Calculated properties

MS1 run on Cd3MnS3Se (space group Amm2), +1% biaxial strain parallel to (001) finished: max. atomic spin moment m_s = 4.424 μB
rVV10 run on Zr2Ru3Ni (space group R-3m) finished: density of states N(E) averaged over approximately E_F ± 0.2 eV = 1.181 states/eV per atom
r2SCAN run on In3NAs2 (space group P3m1) finished: density of states N(E) averaged over approximately E_F ± 0.4 eV = 0.106 states/eV per atom
PBEsol run on TaRh3Co3Al (space group Amm2), +1.5% shear strain between [001] and [010] finished: density of states N(E) averaged over approximately E_F ± 0.2 eV = 0.945 states/eV per atom, strain energy = 1.031 meV/atom, stress in shear = 1.734 GPa
HSE06 run on TiCr2AlC2 (space group P63/mmc), under 10 GPa finished: density of states N(E) averaged over approximately E_F ± 0.4 eV = 0.293 states/eV per atom, spin polarization P close to the Fermi level = 33.18 %, max. atomic spin moment m_s = 1.999 μB
r2SCAN run on Hf2N (space group I41/amd) finished: spectral reflectance at 589 nm = 51.90 %, real refractive index (589 nm) = 2.819, extinction coefficient κ (λ = 589 nm) = 2.976, real refractive index (193 nm) = 2.087, extinction coefficient κ (λ = 193 nm) = 1.320
LDA run on PdPbI6 (space group R-3m) finished: density of states N(E) averaged over approximately E_F ± 0.2 eV = 0.437 states/eV per atom
rVV10 run on InAl2B5N8 (space group P3m1) finished: E_f = -0.28 eV/atom
PET-OMat-S (machine-learned potential) run on Nb6W (space group C2/m) finished: bulk elastic modulus = 183 GPa
PET-OMat-S+D3(BJ) (machine-learned potential) run on HfZr2S3Se3 (space group Cm) finished: bulk elastic modulus = 41 GPa
r2SCAN run on Pt2Si3 (space group P-4c2) finished: density of states N(E) averaged over approximately E_F ± 0.4 eV = 0.364 states/eV per atom
PBEsol run on MgBeSi2As4 (space group I-4), -2% biaxial strain parallel to (001) finished: volume = 20.7 Å^3/atom
BEEF-vdW run on Ti5Al11 (space group P4mm) finished: density of states N(E) averaged over approximately E_F ± 0.4 eV = 0.488 states/eV per atom
r2SCAN run on SrCa3Cu4 (space group P3m1) finished: elastic stiffness coefficient c33 = 37.46 GPa, elastic stiffness coefficient c44 = 8.51 GPa, isotropic Poisson ratio (VRH) = 0.306, isotropic aggregate V_P = 3.703 km s⁻¹, polycrystalline transverse sound velocity = 1.957 km s⁻¹, θ_D from the mean sound velocity = 215.6 K
r²SCAN+rVV10 run on Li2WS4 (space group I-42m) finished: E_f = -1.01 eV/atom
BEEF-vdW run on Li2GeCl4 (space group I4/mmm) finished: harmonic mean of the directional hole effective masses = 0.296 mₑ